DFT results

With PBEsol + non-self-consistent spin-orbit coupling on rescaled r2SCAN geometries, we obtain for an unsupported 0.39-nm-thick nanosheet with (001) faces, made of W₂N (No. 141) (6 atomic planes, both surfaces ending in W 0.14 Å above the adjacent N plane as cut) a Fermi-level DOS per atom of 0.429 states/(eV atom). Calculations on the nitrogen interstitial (Nᵢ) in ordered ZnSe₀.₂₅S₀.₇₅ (No. 215) (atomically ordered alloy) with DD-RSH-CAM (remark: a lower state may be missing; a charge may not be stable; this method missed its lab check) yield a trap level Et − Ev (-/3-) of 3.59 eV and a trap depth Ec − Et (-/3-) of 0.12 eV. Calculations on calcium replacing gallium paired with a gallium-site vacancy (Ca_Ga–V_Ga) in β-Ga₂O₃ (No. 12) (on Ga bonded to 4 O at 1.84 Å on average and Ga bonded to 4 O at 1.84 Å on average, magnetization 3 μB per cell at charge +3 and 4 μB per cell at charge +2) with HSE06 hybrid DFT (remark: it has rearranged away from the named sites; the same atoms are lower as another defect; the spin is unsure; one charge is never the lowest (negative U); one vibration describes it poorly; from an extrapolated curve; such barriers missed their lab check, and real ones can be far lower) yield a ΔEb for electron capture, q = +3 (classical, from potential energy curves along the configuration coordinate) of 0.03 eV and a nonradiative electron capture barrier in the Marcus approximation, charge state +3 before capture of 0.00 eV. With r2SCAN+rVV10, we obtain for a top In atom (originally bonded to 6 F) carrying 2 CF3COO (the surface has 2 F fewer) on (01-12) InF₃ surface (cell area 1.17 nm²) (remark: a state may be metastable) an In Bader charge of 2.21 e, a total Bader charge of the ligands of -1.37 e, a Δz(In), outward positive of 0.05 Å, a length of the shortest bond between In and a surface atom of 2.06 Å and a number of remaining In–surface bonds of 4. With r2SCAN ΔSCF on r2SCAN+rVV10 geometries, we obtain for a Si atom (in Cl5Si2; bonded to 3 Cl and Si) of reacted Si2Cl6 (split into Cl5Si2 (on As) and Cl (on Ga)) on bare GaAs(110) (coverage 0.74 per nm²) (remark: not checked against measurements; other products may be lower) a BE(Si 2p3/2) − BE(Si 2p3/2, Si bonded to 3 Cl and Si in Si₂Cl₆ gas) of -1.30 eV, an initial-state Si 2p3/2 binding energy shift with respect to Si bound to 3 Cl and another Si in gaseous Si₂Cl₆ of 0.21 eV and a ΔBE_final-state(Si 2p3/2) vs. Si bonded to 3 Cl and Si in Si₂Cl₆(g) of -1.51 eV. With PBEsol on r2SCAN+rVV10 geometries, we obtain for a freestanding (001)-oriented HfO₂ thin film 2 cation layers thick, cut from the ferroelectric orthorhombic Pca2_1 phase (P ∥ c, OH⁻(ads) on the P+ face and H⁺(ads) on the P− face, 1 of each per 26 Å² cell) (remark: not checked against measurements; it may have no barrier to the lower form; only metastable) a specific surface energy (mean of both faces, relative to the crystal and free H2O at 0 K) of 1.15 J m-2 and an excess energy over the bulk monoclinic (P21/c) polymorph and free H₂O molecules at 0 K of 1000.1 meV per cation. Calculations on a free-standing [100] nanowire (d = 1.02 nm) of TiSi (No. 62) (periodic Ti₁₈Si₁₈ cell of 36 atoms, current parallel to the wire, at 300 K) with PBEsol on rescaled r2SCAN geometries (remark: not checked against measurements; functionals differ widely on its moments) yield a ballistic conductance for a Fermi level shift of -0.2 eV of 3.04 G₀, a ballistic conductance for a Fermi level shift of -0.1 eV of 2.17 G₀, a ballistic conductance for a Fermi level shift of +0.1 eV of 1.75 G₀ and a ballistic conductance for a Fermi level shift of +0.2 eV of 2.02 G₀. Calculations on Ni (No. 225) (under uniaxial tension along [211], all other stress components relaxed) with DFT (PBEsol) yield a true tensile stress σ at ε = 1% of 2.92 GPa, a true tensile stress σ at ε = 2.5% of 6.94 GPa, a true tensile stress σ at ε = 5% of 12.7 GPa and a true tensile stress σ at ε = 7.5% of 17.3 GPa.